rev-vdW-DF2 predicts that the step from cyclo[C(CHCH)CH(O)CHCHCHCH]* and O* (initial state) to cyclo[C(CHC)CH(O)CHCHCHCH]* and OH* (final state) on the Ru(10-15) facet (remark: this method missed its lab check) has an Ea relative to separately adsorbed reactants of 1.36 eV. RPBE//rev-vdW-DF2 gives the surface reaction CH3C(ads) + O(ads) → CH2C(ads) + OH(ads) on Pt(111) an Ea relative to separately adsorbed reactants of 1.64 eV.